Calculated properties

At the r2SCAN level, ZrPd2Au (space group I4/mmm) (at 20 GPa) shows a density of states within about 0.2 eV of the Fermi level of 0.292 states/eV per atom and a mean Fermi velocity of 6.446 10⁵ m/s.

At the PBEsol level, monoclinic intermetallic V3Zn6Al2Ga (space group C2/m) (2 GPa) shows a volume of 13.3 Å³/atom.

According to PBEsol, cubic Mg2Cu6B (magnesium copper boride) (space group Fm-3m) has a phonon-limited resistivity at 300 K of 22.7 μΩ cm.

At the PET-OMat-S (machine-learned potential) level, monoclinic BaCaN4 (barium calcium nitride) (space group C2) shows a volume of 16.1 Å³/atom.

According to r²SCAN+D3(BJ), B3 MgSe (+3% isotropic strain within the (001) plane) has a static dielectric constant of 6.7.

According to r2SCAN, tetragonal intermetallic IrPd3Zn4 (space group P4/mmm) has a volume of 13.8 Å³/atom.

According to r²SCAN0, monoclinic ZnCdSn2P2As2 (space group C2) (+3% [001] uniaxial strain) has a calculated band gap of 1.57 eV.

According to r²SCAN+D3(BJ), orthorhombic GaCl (gallium chloride) (space group Cmcm) (-0.8% [001] uniaxial strain) (remark: doubtful: it relaxed to a cell whose proportions differ from the given one's by over 8%) has a lowest optical phonon at the zone centre (negative if imaginary) of 58.55 cm⁻¹.

At the r²SCAN+D3(BJ) level, monoclinic Bi2OTe2 (space group C2/m) shows a volume of 29.2 Å³/atom.

According to r2SCAN, tetragonal intermetallic MgSn3 (space group I4/mmm) has a volume of 25.5 Å³/atom.

According to r2SCAN, monoclinic Ni2VPO7 (space group Cm) has a largest spin moment on one atom of 1.685 μB.

According to HSE06, tetragonal ScZrTaO6 (scandium zirconium tantalum oxide) (space group P42nm) (-1.2% isotropic strain within the (001) plane) has a calculated smallest direct gap of 5.121 eV, an energy relative to the unstrained cell of 4.080 meV/atom and a mean in-plane stress, positive in tension of -4.556 GPa.